DFT results

Task: estimate the LDA result for CaB6 (Pm-3m).
Answer: G_VRH 87.22 GPa, E_Hill 220.5 GPa, C11 454.6 GPa, C12 6.10 GPa, C44 40.60 GPa and Voigt-Reuss-Hill Poisson ratio ν_VRH 0.264
Experiment gives CaB6 (Pm-3m) a Young's modulus of 451 GPa (298 K).

Task: estimate the HSE06@PBE result for SnC3 (P-4m2).
Answer: calculated direct band gap 1.472 eV

Q: What does Stillinger-Weber (force field) give for Hg₄Zn₂Se₃Te₃ (Pm) (+2% biaxial strain parallel to (100))?
A: The strain energy E_s is 5.360 meV/atom and the mean in-plane normal stress in the tension-positive convention is 1.479 GPa.

Q: What does GGA-PBEsol give for BaSrPt2As2 (P-3m1)?
A: The lattice constant a is 4.270 angstrom, the lattice parameter c is 9.246 angstrom, the mass per unit volume is 8.700 g cm⁻³, the average nearest-neighbor distance is 2.765 angstrom, the shortest Pt–neighbor distance in the first coordination shell is 2.466 angstrom and the maximum first-shell Pt–neighbour separation r_max is 2.466 angstrom.